Computed values

Calculations on B on C's site next to vanadium (V, which isn't a vacancy) on Si's site in 4H-SiC (space group P63mc) (4H polytype, charge -1, spin 1/2, on the quasi-cubic site of C and the quasi-cubic site of Si, about Cs symmetry, nucleus: Si with 4 C at 1.86 to 1.90 Å, 3.0 Å from the atom with the most spin, mean of 2 alike) with HSE06 hybrid DFT (remark: a mean over unlike nuclei or directions; sensitive to the k-mesh; the isotropic part lacks core polarization) yield a weakest principal silicon-29 hyperfine coupling of -26.0 MHz, a middle principal silicon-29 HFC value by magnitude of -26.7 MHz and a largest-magnitude principal value of the ²⁹Si hyperfine tensor of -29.9 MHz.